DFT results

compound	space group	case	theory	result
BaNiRhGe2	I-4m2	-	GGA-PBEsol	basal-plane ρλ 13.78 10⁻¹⁶ Ω m²; ρ_0 × λ (∥ c) 24.68 10⁻¹⁶ Ω m²; ν_H 0.315; speed of sound (longitudinal, polycrystalline) 3.817 km s⁻¹; transverse acoustic velocity v_T in polycrystalline form 1.984 km s⁻¹; θ_D^el 243.2 K
Y₂CuTe	R3m, no. 160	at the lattice parameters of Y₂PdTe	GGA-PBEsol	basal-plane ρλ 18.00 10⁻¹⁶ Ω m²; ρ_0 × λ (∥ c) 17.09 10⁻¹⁶ Ω m²
Zr₂TiRh	P4/mmm, no. 123	-	r²SCAN	basal-plane ρλ 8.924 10⁻¹⁶ Ω m²; ρ_0 × λ (∥ c) 11.36 10⁻¹⁶ Ω m²
Ru3Ni	P-6m2	-	r²SCAN+rVV10	basal-plane ρλ 5.326 10⁻¹⁶ Ω m²; ρ_0 × λ (∥ c) 7.982 10⁻¹⁶ Ω m²